Compound; Symmetry; Theory; Remark; Highest optical phonon frequency at Γ [1/cm]
iridium germanide IrGe2; Pnnm; HSE06; without LO-TO splitting; 275
HgP2; P63/mmc; vdW-DF; without LO-TO splitting; 496